Simulation summary

* p(2×2)-O/Ir(111) (0.25 ML, fcc hollow), C atom (bonded to H, 2 C and Ru; one of 7 alike) of intact adsorbed Ru(EtCp)2, adsorbed at an areal density of 0.98/nm²: r2SCAN ΔSCF on r2SCAN+rVV10 geometries (remark: not checked against measurements; partly dissociated, with a bond stretched by over 18%) initial-state part of the C 1s shift (relative to C bonded to H, 2 C and Ru in gaseous Ru(EtCp)2, a mean over 7 such atoms, after adding the adsorbate-free surface's work function) 2.25 eV
* Mo at the coincidence interface of Rh(111) with TiN(001), one solute atom per 1.00 nm², matched at 16:11 surface cells, rotated by 4.3°, TiN strained by 2.4% and -0.8%: r2SCAN meta-GGA (remark: this method missed its lab check; an idealized interface, with no sites tried inside the TiN; the host has moments that may be an artifact) solute-induced change in the work of separation per solute atom in the Rice-Wang model, solute on the Rh side after fracture (negative = embrittling) -0.21 eV, W_sep(segregated) − W_sep(clean), solute on the Rh free surface -0.03 J/m²
* second transition state in the aqueous cleavage of the Zr-O bond of Zr(OH)3-OZr(OH)3 (a cluster model of ZrO2) by NH2OH (by its O), 3 further explicit waters, etchant at 1 mol/L, a path on which the metal first binds the new group; at this point: Zr-O breaks: ωB97M-V/SMD//B3LYP-D4 Wiberg bond order between the central Zr and the leaving O 0.04, net atomic charge of the zirconium centre from intrinsic atomic orbitals 1.77 e, IAO atomic charge on the departing O atom -0.86 e
* bare TiO2 rutile (110) surface, O atom (in OH; bonded to H, and to Ti of the surface) of the adsorbed product of the step H2O → OH* + H* (H2O dissociates at a bond to H), adsorbed at an areal density of 0.87/nm²: HSE06 ΔSCF on r2SCAN+rVV10 geometries (remark: not checked against measurements; the product may have lower forms) shift in O 1s core ionisation energy relative to oxygen attached to 2 H in H2O gas -2.79 eV
* the gas-phase protolysis In(CH3O)2Cl + CH3OH → In(CH3O)3 + HCl: collision-limit rate theory on ωB97M-V//ωB97X-D3(BJ) (remark: this method missed its lab check on rates; no saddle was found, and the real rate may be far lower) log10 of an upper limit on the rate constant (cm³ molecule⁻¹ s⁻¹) at 100 °C in the high-pressure limit -23.6, log10 of an upper limit on the rate constant (cm³ molecule⁻¹ s⁻¹) at 200 °C in the high-pressure limit -20.9, log10 of an upper limit on the rate constant (cm³ molecule⁻¹ s⁻¹) at 300 °C in the high-pressure limit -19.1, log10 of an upper limit on the rate constant (cm³ molecule⁻¹ s⁻¹) at 400 °C in the high-pressure limit -17.8
* amorphous In-Ga oxide (In:Ga = 1:2), Ga atom (bonded to 5 O; 3.34 Å from the defect) at interstitial H (charge -1; as a hydroxyl; nearest metals Ga at 2.4 Å, Ga at 2.5 Å, Ga at 2.7 Å, Ga at 2.8 Å and In at 3.2 Å): LAK on r2SCAN geometries (remark: such values missed their lab check; a learned potential made the glass; it may ionize in a larger cell; metals trap two of the electrons, and in HSE06 such forms are almost never as stable as charge +1) C_Q (e²qQ/h) of ⁷¹Ga -12.4 MHz
* chd adsorbed on Rh(111) precovered with 1.9 (MeCp) per nm², 1.57 nm² cell, chd: 1,3-cyclohexadiene: rev-vdW-DF2 (remark: this method missed its lab check on clean surfaces; the clean surface's cell may differ in width) ΔΔE_ads vs. clean surface (positive = weaker binding) 0.25 eV
* the aqueous cleavage of the Zr-O bond of Zr(OH)3-OZr(OH)3 (a cluster model of ZrO2) by acid hydrolysis with H3O⁺, 4 further explicit waters, etchant at 1 mol/L, hydrolysis: r2SCAN-D4/SMD//B3LYP-D4 (remark: this method missed its lab check; includes the metal's uptake of water; the metal may hold too few waters; forms with a further bridge, which can be much lower, were left out) G(reactant complex) − G(separated reactants) at 25 °C -115.5 kJ/mol, activation free energy ΔG‡ for breaking the Zr-O bond at 25 °C (referenced to infinitely separated reactants) -67.6 kJ/mol, relative free energy of the product complex (PC) at 25 °C, with the sum of the isolated reactants set to zero -100.8 kJ/mol
* Cu substituting for Si at the tetragonal WSi2(110)/N-terminated TiN(111) coincidence interface, one solute atom per 0.71 nm², with TiN strained 1.2% and 0.4% to fit a 4:9 surface-cell match at 0.2° rotation: RPBE (remark: the same calculation in r2SCAN missed its lab check; an idealized interface, with no sites tried inside the TiN; the fracture surfaces are metastable) change in ideal work of separation per segregant atom, Rice-Wang thermodynamic model, segregant on the WSi2 fracture surface (negative if embrittling) -0.10 eV
* amorphous In-Ga-Zn oxide (In:Ga:Zn = 1:2:1), O atom (bonded to 1 Ga and 2 Zn; 2.53 Å from the defect) at interstitial H (charge -1; as H on metal; nearest metals Ga at 1.6 Å, Ga at 1.8 Å, Ga at 2.8 Å, In at 3.0 Å and Ga at 3.2 Å): LAK on r2SCAN geometries (remark: such values missed their lab check; a learned potential made the glass; usually not the lowest form at this charge) nuclear quadrupole coupling constant C_Q of ¹⁷O 5.48 MHz
* ZrSi2 [Cmcm, orthorhombic], substitutional Os on the Zr site: PBEsol on r2SCAN geometries (remark: not checked against measurements) Os impurity formation energy, referenced to bulk Os and bulk Zr 3.50 eV
* amorphous In-Ga oxide (In:Ga = 3:1), O atom (bonded to 3 In and 1 Ga; 2.19 Å from the defect) at interstitial H (charge -1; as a hydroxyl; nearest metals Ga at 2.4 Å, In at 2.6 Å, In at 2.7 Å, In at 2.8 Å and In at 2.9 Å): LAK on r2SCAN geometries (remark: such values missed their lab check; a learned potential made the glass; metals trap two of the electrons, and in HSE06 such forms are almost never as stable as charge +1; includes a lasting rearrangement of the glass) nuclear quadrupole coupling constant C_Q of ¹⁷O -1.00 MHz
* amorphous SiO2 surface carrying 4.1 × 10¹⁴ OH/cm², band of the C-C stretch of CH bonded to two C (mixed with the bend of CH bonded to two C; the 3rd highest in wavenumber of 4 such; one mode per cell) at the reacting site after the step O-H* + SiPh(OMe)3 → O-SiPh(OMe)2* + MeOH, supercell cross-section 1.5 nm²: r2SCAN+rVV10 (remark: one small patch, and a learned potential made the glass; the product may have lower forms) mean length of the bonds involved in the stretch 1.400 Å, Cartesian interatomic force constant along the bond 30.6 eV/Å², fraction of the band's vibrational character from the assigned motion 63 %
* c-BN, H interstitial complexed with substitutional Be on the B site, charge 0, atom: N with 3 B at 1.53 to 1.54 Å and 1 Be at 1.56 Å, 1.6 Å from the defect: PBEsol ΔSCF on r2SCAN geometries (remark: such values missed their lab check) binding-energy shift of the N 1s photoemission peak from its position in the defect-free material -0.70 eV
* α-Al2O3(0001) hydroxylated to 15.3 bridging OH/nm², reaction O-GaEt2* + H2O → O-GaEt(OH)* + C2H6 (co-reactant's ligand exchange; following O-H* + GaEt3 → O-GaEt2* + C2H6; the grafted Ga is bonded to one O and one OH of the surface), slab area 1.37 nm² per cell: transition-state theory on r2SCAN+rVV10 (remark: this method missed its lab check on barriers) log10(r/s⁻¹) per free site from the gas at 1 Torr and 100 °C -2.0, log10(r/s⁻¹) per free site from the gas at 1 Torr and 200 °C -1.0, log10(r/s⁻¹) per free site from the gas at 1 Torr and 300 °C -0.4, log10(r/s⁻¹) per free site from the gas at 1 Torr and 400 °C 0.1, base-10 log of the elementary-step rate constant, in s⁻¹, from the adsorbed initial state at 100 °C -0.3, base-10 log of the elementary-step rate constant, in s⁻¹, from the adsorbed initial state at 200 °C 2.7
* F-43m InSb containing 9.0×10²⁰ cm⁻³ of S_Sb defects (6.25% of Sb sites), periodically repeated neutral impurity, at the pure host's r2SCAN+rVV10 lattice constants, SOC not included: HSE06 on r2SCAN geometries (remark: this method missed its lab check; the Fermi level is uncertain; the sampled k-points may miss some valleys) Fermi level position above the VBM 1.271 eV, shift of the absorption edge to higher energy 1.054 eV